DFT results

| Compound | Method | Remark | Work function [eV] |
|---|---|---|---|
| epitaxial Al monolayer with the in-plane lattice constant of its Cu(111) substrate | r2SCAN+rVV10 | the added element's arrangement is assumed | 4.05 |